Computed values

crystal & space group & system & functional & electron affinity [eV] \\
\hline
SnPtS$_{4}$ & P2/m & atomically thin sheet, 1 layer & r²SCAN+rVV10 & 4.96 \\